Calculated properties

Calculations on TiIrCoAl (F-43m) with PBEsol yield a magnetic moment of 0.25 μB/atom.

With r2SCAN, we obtain for CsVI$_6$ (C2/m) (remark: doubtful: it relaxed to a cell whose proportions differ from the given one's by over 8%) a magnetic moment of 0.28 μB/atom.

With PBEsol, we obtain for LiLu$_2$RuO$_6$ (P2$_1$/c) (-2.4% strain along [010], no Poisson relaxation) a magnetic moment of 0.30 μB/atom.

With r²SCAN+D3(BJ), we obtain for alpha-oxygen (O) (at 1.5 GPa) a magnetic moment of 1.00 μB/atom.